Calculated properties

At the r2SCAN + T-matrix and Boltzmann transport level, Ta on Ge's site in diamond-cubic Ge (Fd-3m) (charge +1, Ta relaxed off the site, like an interstitial beside a vacancy, no free-carrier scattering, 1e20 defects/cm³) (remark: this method missed its lab check on dopants that give free carriers) shows an avg. phonon-defect scattering rate (ΔIFC only, f = 0.5 THz) of 0.070 ns⁻¹, an avg. phonon-defect scattering rate (ΔIFC only, f = 1 THz) of 1.2 ns⁻¹, an avg. phonon-defect scattering rate (ΔIFC only, f = 1.5 THz) of 13 ns⁻¹, an avg. phonon-defect scattering rate (ΔIFC only, f = 2 THz) of 73 ns⁻¹, an avg. phonon-defect scattering rate (ΔIFC only, f = 3 THz) of 140 ns⁻¹ and an avg. phonon-defect scattering rate (ΔIFC only, f = 4 THz) of 170 ns⁻¹.
According to r2SCAN + T-matrix and Boltzmann transport, a Pb-for-In substitution (Pb_In) in cubic In2O3 (1 × 10²⁰ cm⁻³ defects in the +1 charge state on C2 indium sites, excluding phonon scattering by free carriers) (remark: this method missed its lab check on dopants that give free carriers; the defect's scattering is probably a little low) has an avg. phonon-defect scattering rate (ΔIFC only, f = 0.5 THz) of 0.0024 ns⁻¹, an avg. phonon-defect scattering rate (ΔIFC only, f = 1 THz) of 0.037 ns⁻¹, an avg. phonon-defect scattering rate (ΔIFC only, f = 1.5 THz) of 0.19 ns⁻¹, an avg. phonon-defect scattering rate (ΔIFC only, f = 2 THz) of 0.62 ns⁻¹, an avg. phonon-defect scattering rate (ΔIFC only, f = 3 THz) of 4.1 ns⁻¹ and an avg. phonon-defect scattering rate (ΔIFC only, f = 4 THz) of 6.9 ns⁻¹.
According to HSE06 (partly with r2SCAN force constants) + T-matrix and Boltzmann transport, a Cl-for-P substitution (Cl_P) in InP (indium phosphide) (1×10²⁰ cm⁻³ neutral defects, chlorine relaxed off-site into a vacancy–interstitial-like configuration) (remark: the same calculation in r2SCAN missed its lab check; rough, as an atom is too loosely held to be harmonic) has an avg. phonon-defect scattering rate (ΔIFC only, f = 0.5 THz) of 0.94 ns⁻¹, an avg. phonon-defect scattering rate (ΔIFC only, f = 1 THz) of 78 ns⁻¹, an avg. phonon-defect scattering rate (ΔIFC only, f = 1.5 THz) of 150 ns⁻¹, an avg. phonon-defect scattering rate (ΔIFC only, f = 2 THz) of 69 ns⁻¹ and an avg. phonon-defect scattering rate (ΔIFC only, f = 3 THz) of 65 ns⁻¹.
At the r2SCAN + T-matrix and Boltzmann transport level, a substitutional Ba impurity (Ba_Si) in Si (1E20 defects/cm3, defect charge +1 e, 1 unpaired e⁻, Ba relaxed away from the ideal site, free-carrier scattering not included) (remark: this method missed its lab check on dopants that give free carriers; leaves out scattering by the defect's spin or reorientation; rough, as an atom is too loosely held to be harmonic) shows an avg. phonon-defect scattering rate (ΔIFC only, f = 1 THz) of 47 ns⁻¹, an avg. phonon-defect scattering rate (ΔIFC only, f = 1.5 THz) of 8.2 ns⁻¹, an avg. phonon-defect scattering rate (ΔIFC only, f = 2 THz) of 150 ns⁻¹, an avg. phonon-defect scattering rate (ΔIFC only, f = 3 THz) of 160 ns⁻¹, an avg. phonon-defect scattering rate (ΔIFC only, f = 4 THz) of 210 ns⁻¹ and an avg. phonon-defect scattering rate (ΔIFC only, f = 6 THz) of 170 ns⁻¹.
At the r2SCAN + T-matrix and Boltzmann transport level, Cr on In's site in ZnInGaO4 (R3m) (ordered model, neutral, 3 unpaired electrons, 1e20 defects/cm³) (remark: this method missed its lab check; leaves out scattering by the defect's spin or reorientation; the real, disordered material conducts heat much less well) shows an avg. phonon-defect scattering rate (ΔIFC only, f = 0.5 THz) of 0.0023 ns⁻¹, an avg. phonon-defect scattering rate (ΔIFC only, f = 1 THz) of 0.036 ns⁻¹, an avg. phonon-defect scattering rate (ΔIFC only, f = 1.5 THz) of 0.19 ns⁻¹ and an avg. phonon-defect scattering rate (ΔIFC only, f = 3 THz) of 21 ns⁻¹.
At the r2SCAN + T-matrix and Boltzmann transport level, interstitial F in C (Fd-3m) (charge -1, no free-carrier scattering, 1e20 defects/cm³) (remark: this method missed its lab check on dopants that give free carriers; rough, as an atom is too loosely held to be harmonic) shows an avg. phonon-defect scattering rate (ΔIFC only, f = 4 THz) of 1.3 ns⁻¹, an avg. phonon-defect scattering rate (ΔIFC only, f = 6 THz) of 60 ns⁻¹, an avg. phonon-defect scattering rate (ΔIFC only, f = 8 THz) of 170 ns⁻¹, an avg. phonon-defect scattering rate (ΔIFC only, f = 12 THz) of 51 ns⁻¹, an avg. phonon-defect scattering rate (ΔIFC only, f = 16 THz) of 92 ns⁻¹ and an avg. phonon-defect scattering rate (ΔIFC only, f = 24 THz) of 120 ns⁻¹.
According to r2SCAN + T-matrix and Boltzmann transport, a Ni-for-Hf substitution (Ni_Hf) in monoclinic HfO2 (#14) (1 × 10^20 defects per cm^3, each with charge -2 and 2 unpaired electrons, no phonon scattering by free carriers) (remark: this method missed its lab check on dopants that give free carriers; the defect's scattering is probably a little low; leaves out scattering by the defect's spin or reorientation; the host's anharmonic force constants fit less well than usual) has an avg. phonon-defect scattering rate (ΔIFC only, f = 1.5 THz) of 7.4 ns⁻¹, an avg. phonon-defect scattering rate (ΔIFC only, f = 2 THz) of 71 ns⁻¹, an avg. phonon-defect scattering rate (ΔIFC only, f = 3 THz) of 72 ns⁻¹, an avg. phonon-defect scattering rate (ΔIFC only, f = 4 THz) of 62 ns⁻¹, an avg. phonon-defect scattering rate (ΔIFC only, f = 6 THz) of 79 ns⁻¹ and an avg. phonon-defect scattering rate (ΔIFC only, f = 8 THz) of 79 ns⁻¹.
At the r2SCAN + T-matrix and Boltzmann transport level, a La-for-In substitution (La_In) in InN (indium nitride) (neutral charge state, defect density 1×10²⁰ cm⁻³) (remark: this method missed its lab check) shows an avg. phonon-defect scattering rate (ΔIFC only, f = 0.5 THz) of 0.050 ns⁻¹, an avg. phonon-defect scattering rate (ΔIFC only, f = 1 THz) of 0.84 ns⁻¹, an avg. phonon-defect scattering rate (ΔIFC only, f = 1.5 THz) of 5.4 ns⁻¹, an avg. phonon-defect scattering rate (ΔIFC only, f = 2 THz) of 37 ns⁻¹, an avg. phonon-defect scattering rate (ΔIFC only, f = 3 THz) of 30 ns⁻¹ and an avg. phonon-defect scattering rate (ΔIFC only, f = 4 THz) of 11 ns⁻¹.
According to r2SCAN + T-matrix and Boltzmann transport, interstitial F in zinc-blende AlAs (F-43m) (charge -1, no free-carrier scattering, 1e20 defects/cm³) (remark: this method missed its lab check on dopants that give free carriers; the defect's scattering is probably a little low) has an avg. phonon-defect scattering rate (ΔIFC only, f = 0.5 THz) of 0.016 ns⁻¹, an avg. phonon-defect scattering rate (ΔIFC only, f = 1 THz) of 0.28 ns⁻¹, an avg. phonon-defect scattering rate (ΔIFC only, f = 1.5 THz) of 1.8 ns⁻¹, an avg. phonon-defect scattering rate (ΔIFC only, f = 2 THz) of 9.2 ns⁻¹, an avg. phonon-defect scattering rate (ΔIFC only, f = 3 THz) of 57 ns⁻¹ and an avg. phonon-defect scattering rate (ΔIFC only, f = 4 THz) of 45 ns⁻¹.
According to PBEsol (partly with r2SCAN force constants) + T-matrix and Boltzmann transport, a F-for-C substitution (F_C) in 3C-SiC (charge state +2, 1 unpaired electron, free-carrier scattering neglected, defect concentration 1 × 10²⁰ cm⁻³) (remark: the same calculation in r2SCAN missed its lab check on dopants that give free carriers; the defect's scattering is probably a little low; leaves out scattering by the defect's spin or reorientation; from a small supercell, whose images affect the defect strongly; rough, as an atom is too loosely held to be harmonic) has an avg. phonon-defect scattering rate (ΔIFC only, f = 2 THz) of 2.6 ns⁻¹, an avg. phonon-defect scattering rate (ΔIFC only, f = 3 THz) of 86 ns⁻¹, an avg. phonon-defect scattering rate (ΔIFC only, f = 4 THz) of 150 ns⁻¹, an avg. phonon-defect scattering rate (ΔIFC only, f = 6 THz) of 55 ns⁻¹, an avg. phonon-defect scattering rate (ΔIFC only, f = 8 THz) of 140 ns⁻¹ and an avg. phonon-defect scattering rate (ΔIFC only, f = 12 THz) of 93 ns⁻¹.
At the PBEsol (partly with r2SCAN force constants) + T-matrix and Boltzmann transport level, interstitial Mg in BN (F-43m) (neutral, 1e20 defects/cm³) (remark: the same calculation in r2SCAN missed its lab check; from a small supercell, whose images affect the defect strongly) shows an avg. phonon-defect scattering rate (ΔIFC only, f = 3 THz) of 1.3 ns⁻¹, an avg. phonon-defect scattering rate (ΔIFC only, f = 4 THz) of 4.5 ns⁻¹, an avg. phonon-defect scattering rate (ΔIFC only, f = 6 THz) of 32 ns⁻¹, an avg. phonon-defect scattering rate (ΔIFC only, f = 8 THz) of 160 ns⁻¹, an avg. phonon-defect scattering rate (ΔIFC only, f = 12 THz) of 280 ns⁻¹ and an avg. phonon-defect scattering rate (ΔIFC only, f = 16 THz) of 240 ns⁻¹.
According to PBEsol (partly with r2SCAN force constants) + T-matrix and Boltzmann transport, a Si-for-Zr substitution (Si_Zr) in monoclinic ZrO2 (#14) (charge q = 0, with off-site relaxation of Si, n_def = 1×10²⁰ cm⁻³) (remark: the same calculation in r2SCAN missed its lab check; the host's anharmonic force constants fit less well than usual) has an avg. phonon-defect scattering rate (ΔIFC only, f = 1.5 THz) of 8.7 ns⁻¹, an avg. phonon-defect scattering rate (ΔIFC only, f = 2 THz) of 61 ns⁻¹, an avg. phonon-defect scattering rate (ΔIFC only, f = 3 THz) of 130 ns⁻¹, an avg. phonon-defect scattering rate (ΔIFC only, f = 4 THz) of 130 ns⁻¹, an avg. phonon-defect scattering rate (ΔIFC only, f = 6 THz) of 150 ns⁻¹ and an avg. phonon-defect scattering rate (ΔIFC only, f = 8 THz) of 180 ns⁻¹.
At the PBEsol (partly with r2SCAN force constants) + T-matrix and Boltzmann transport level, an Au-for-Si substitution (Au_Si) in zinc-blende GeSi (modeled as ordered, q = +1 defects at 1E20/cm³, no phonon scattering by electrons or holes) (remark: the same calculation in r2SCAN missed its lab check on dopants that give free carriers; rough, as its electronic state depends on the k-points; the real, disordered material conducts heat much less well; the force constants are rough) shows an avg. phonon-defect scattering rate (ΔIFC only, f = 0.5 THz) of 2.1 ns⁻¹, an avg. phonon-defect scattering rate (ΔIFC only, f = 1 THz) of 370 ns⁻¹, an avg. phonon-defect scattering rate (ΔIFC only, f = 1.5 THz) of 120 ns⁻¹, an avg. phonon-defect scattering rate (ΔIFC only, f = 2 THz) of 56 ns⁻¹, an avg. phonon-defect scattering rate (ΔIFC only, f = 3 THz) of 110 ns⁻¹ and an avg. phonon-defect scattering rate (ΔIFC only, f = 4 THz) of 98 ns⁻¹.
At the r2SCAN + T-matrix and Boltzmann transport level, a Ga-for-Si substitution (Ga_Si) in β-Si3N4 (#176) (uncharged, spin moment 1 μB per defect, 1e20 defects per cm³) (remark: this method missed its lab check; leaves out scattering by the defect's spin or reorientation; this method makes the pure crystal's conductivity far too high; sensitive to a small gap between the defect's levels) shows an avg. phonon-defect scattering rate (ΔIFC only, f = 2 THz) of 0.70 ns⁻¹, an avg. phonon-defect scattering rate (ΔIFC only, f = 3 THz) of 8.9 ns⁻¹, an avg. phonon-defect scattering rate (ΔIFC only, f = 4 THz) of 12 ns⁻¹, an avg. phonon-defect scattering rate (ΔIFC only, f = 6 THz) of 85 ns⁻¹, an avg. phonon-defect scattering rate (ΔIFC only, f = 8 THz) of 140 ns⁻¹ and an avg. phonon-defect scattering rate (ΔIFC only, f = 12 THz) of 120 ns⁻¹.
According to HSE06 (partly with r2SCAN force constants) + T-matrix and Boltzmann transport, a Sn-for-As substitution (Sn_As) in InAs (indium arsenide) (1 × 10^20 defects per cm^3, each with charge +1 and 2 unpaired electrons, no phonon scattering by free carriers) (remark: the same calculation in r2SCAN missed its lab check on dopants that give free carriers; the defect's scattering is probably a little low; leaves out scattering by the defect's spin or reorientation; rough, as its electronic state depends on the k-points) has an avg. phonon-defect scattering rate (ΔIFC only, f = 0.5 THz) of 0.23 ns⁻¹, an avg. phonon-defect scattering rate (ΔIFC only, f = 1 THz) of 14 ns⁻¹, an avg. phonon-defect scattering rate (ΔIFC only, f = 1.5 THz) of 80 ns⁻¹ and an avg. phonon-defect scattering rate (ΔIFC only, f = 2 THz) of 53 ns⁻¹.
According to HSE06 (partly with r2SCAN force constants) + T-matrix and Boltzmann transport, a Re-for-Mg substitution (Re_Mg) in MgO (magnesium oxide) (1 × 10^20 defects per cm^3, each with charge +2 and 3 unpaired electrons, no phonon scattering by free carriers) (remark: the same calculation in r2SCAN missed its lab check on dopants that give free carriers; the defect's scattering is probably a little low; leaves out scattering by the defect's spin or reorientation) has an avg. phonon-defect scattering rate (ΔIFC only, f = 2 THz) of 0.038 ns⁻¹, an avg. phonon-defect scattering rate (ΔIFC only, f = 3 THz) of 0.27 ns⁻¹, an avg. phonon-defect scattering rate (ΔIFC only, f = 4 THz) of 0.91 ns⁻¹, an avg. phonon-defect scattering rate (ΔIFC only, f = 6 THz) of 7.6 ns⁻¹, an avg. phonon-defect scattering rate (ΔIFC only, f = 8 THz) of 53 ns⁻¹ and an avg. phonon-defect scattering rate (ΔIFC only, f = 12 THz) of 180 ns⁻¹.
At the HSE06 (partly with r2SCAN force constants) + T-matrix and Boltzmann transport level, a Br-for-O substitution (Br_O) in ZnO (zinc oxide) (+1 charge state, 1 × 10²⁰ defects per cm³, excluding phonon scattering by free carriers) (remark: the same calculation in r2SCAN missed its lab check on dopants that give free carriers; the defect's scattering is probably a little low) shows an avg. phonon-defect scattering rate (ΔIFC only, f = 1.5 THz) of 1.5 ns⁻¹, an avg. phonon-defect scattering rate (ΔIFC only, f = 2 THz) of 13 ns⁻¹, an avg. phonon-defect scattering rate (ΔIFC only, f = 3 THz) of 61 ns⁻¹ and an avg. phonon-defect scattering rate (ΔIFC only, f = 4 THz) of 59 ns⁻¹.